First-principles data

formula  space group  case  method  MLIP-BTE ⟨κ_lat⟩ at 300 K [W/(m·K)]  maximum directional lattice thermal conductivity κ_lat at T = 300 K (BTE with MLIP force constants) [W/(m·K)]  lattice thermal conductivity along the least conductive direction at 300 K (BTE, machine-learned potential) [W/(m·K)]  max-to-min anisotropy ratio of the phonon thermal conductivity at 300 K from BTE calculations with a machine-learned force field  mean lattice contribution to the thermal conductivity at 300 K with all elements monoisotopic (Boltzmann equation, machine-learnt potential) [W/(m·K)]  phonon ⟨Γ/ω⟩ at 300 K (MLIP, BTE) [%]  measured
tin dioxide  P42/mnm, tetragonal  temperature: 300  Boltzmann equation in PET-MAD, on a structure that the potential relaxed and DFT didn't  44.96  59.71  37.58  1.59  47.67  0.70  thermal conductivity = 0.311 W/(cm K), or 31.1 W/(m K) (ceramic, 315 K, 98 wt% SnO2, bulk density 6.5 g/cm3)
ordered Ga0.5Al0.5P  P-4m2, tetragonal  temperature: 300, grain: 20  Boltzmann equation in PET-MAD, on a structure that the potential relaxed and DFT didn't  48.10  53.16  37.99  1.40  49.44  0.48  -